Computed values

Formula, Space group, System, Method, Remark, Result, measured
orthorhombic In5Sb4As, "Imm2, no. 44", -, PET-MAD-S 1.6 (machine-learned potential), -, V/N 34 Å³/atom, -
orthorhombic Zr3TiN2, "Imma, no. 74", Imm2 order, WC, -, density of states within about 0.4 eV of the Fermi energy 0.536 states/eV per atom, -
Cs6OBr4, R-3c, "+1.6% biaxial strain in the (0001) plane, other dimensions held", HSE06+D3(BJ), -, calculated minimum direct band gap 2.846 eV, -
Hf3VO8, Pmm2, -, DFT-LDA, -, formation energy per atom -3.6 eV/atom, -
SnSb, P4/mmm, -0.75% uniaxial strain along [110], PET-OMAD-S (machine-learned potential), -, lowest Γ-point phonon frequency excluding acoustic modes (imaginary reported as negative) 29.52 cm-1, -
hexagonal Ca3Cu7NiSn4, "P63mc, no. 186", -, DFT (PBE), -, total magnetic moment per atom 0.0 Bohr magnetons per atom, -
orthorhombic CsCoSiO4, "Pna21, no. 33", -, PBE+U, -, maximum site-projected spin moment 3.050 μ_B, -
orthorhombic In2AlN3, "Cmc21, no. 36", -0.8% biaxial strain in the (100) plane, PW91, -, m_e* 0.12 m0, -
K2H2OS, Pm, -, HSE06@PBE, -, calculated minimum direct band gap 4.715 eV, -
B3 hafnium mononitride, -, -, revPBE, doubtful: it includes the strain energy of another functional's geometry, formation energy per atom -1.5 eV/atom, "HfN (cubic, Fm-3m): formation enthalpy = -369 kJ/mol (298 K)"
BaSrZr2O6, Fm-3m, -, optB88-vdW, -, lowest Γ-point phonon frequency excluding acoustic modes (imaginary reported as negative) -138.9 cm-1, -
lead monoxide (PbO), -, "isolated sheet, +2% biaxial strain in its plane", HSE06@PBE, -, CBM depth below vacuum 2.0 eV, -
monoclinic PtCo2NiSi8, "C2/m, no. 12", -, MACE-MPA-0 (machine-learned potential), -, lowest Γ-point phonon frequency excluding acoustic modes (imaginary reported as negative) 62.78 cm-1, -
rock salt germanium monoselenide, -, at 2 GPa, r2SCAN meta-GGA, -, cell parameter a 5.560 Å; mass density 5.857 g/cm³; average nearest-neighbor distance 2.780 Å; distance from selenium to the closest atom in its first coordination shell 2.780 Å; d_max from Se to its first coordination shell 2.780 Å; volumetric strain -2.976 %, "GeSe (Pnma) at ambient pressure: density = 5.6 g/cm³; GeSe (high-temperature cubic B1, Fm-3m) at ambient pressure: a = 5.73 Å"
Ba3LuCrO6, R-3c, -, PBE+U, -, formation energy per atom -3.1 eV/atom, -
SiGe, Imm2, -, Tersoff (force field), -, V/N 21 Å³/atom, -
orthorhombic Ru3Pt, "Pmm2, no. 25", -, DFT (PBEsol), -, formation energy per atom 0.0 eV/atom, -
orthorhombic PtCoSi2, "Pmc21, no. 26", -1.2% uniaxial strain along [100], PET-OMat-S (machine-learned potential), -, "E_strained − E_unstrained 0.461 meV/atom; σ (uniaxial, tension positive) -0.907 GPa", -
orthorhombic Sr3HfPb2O9, "Cmmm, no. 65", on the lattice of Sr3HfTi2O9, r2SCAN meta-GGA, -, average nearest-neighbor distance 2.131 Å; average Pb-site bond length (6 nearest neighbors) 2.005 Å, -
cubic Ba2AsSbS6, "Fm-3m, no. 225", -, DFT (PBE), -, density of states within about 0.2 eV of the Fermi energy 0.438 states/eV per atom, -
trigonal Ge3Si, "P3m1, no. 156", -, DFT (PBEsol), without LO-TO splitting, highest-frequency Γ mode without LO–TO splitting 392 cm-1, -
Ga6Te3SeS2, -, isolated sheet, DFT (PBEsol), doubtful, CBM depth below vacuum 3.9 eV, -
rhombohedral RhCo, "R-3m, no. 166", -, DFT (PBE), -, density of states within about 0.4 eV of the Fermi energy 1.427 states/eV per atom; DOS spin polarization near E_F -19.50 %; maximum site-projected spin moment 1.737 μ_B, -
GeMoS4, Imma, -, PET-MAD-S 1.6 (machine-learned potential), -, V/N 20 Å³/atom, -